First-principles data

oxygen vacancy with 2 incorporated hydrogen atoms near the interface of amorphous La<sub>2</sub>O<sub>3</sub> on amorphous SiO<sub>2</sub>, in the amorphous SiO<sub>2</sub>, 6.0 Å away from interface 1; HISS (remark: one site in one model; a metastable level in HSE06; the passivant doesn't stay bonded at the defect; the defect moves or rebonds away from this site; its rebonding leaves an atom further out short of a bond; an unsure charge correction; the same calculation in HSE06 missed its lab check); transition level above valence band of amorphous La2O3 (+3/+2) 1.25 eV